DFT results

Calculations on the TiNbSi4(110) surface in F222 (8.3 Å film) with PBE yield a density of states within about 0.2 eV of the Fermi level of 0.459 states/eV per atom.

Calculations on luzonite AlGa3As4 with GFN1-xTB (tight binding) yield a highest zone-centre vibration of the computed cell of 313.4 cm⁻¹ and an energy of mixing from GaAs and AlAs in the F-43m structure of -22.88 meV/atom.

Calculations on the (110) surface of PtNiCuZn in Pmm2 (6.5 Å film) with PBE yield a work function of 4.99 eV.

Calculations on tin replacing silicon (site 2 of 4) in PtNi3Si4 in Pmc21 (6.25% Sn) with PBEsol yield a density of states within about 0.4 eV of the Fermi level of 0.284 states/eV per atom.

Calculations on Ta2VCN2 in Amm2 with PBE yield an energy of formation of -0.85 eV/atom.

With SCAN, we obtain for the L10 TiGa(110) surface (9.8 Å film) (remark: doubtful: it includes the strain energy of another functional's geometry) a surface energy of 1.65 J/m2.

Calculations on the CdSb(010) surface in Pbca (8.2 Å film) with LDA yield a calculated smallest direct gap of 0.885 eV.

Calculations on TaNb2C3 in R32 with PBE (remark: doubtful: it includes the strain energy of another functional's geometry) yield an energy of mixing from NbC and TaC in the P-6m2 structure of -0.811 meV/atom.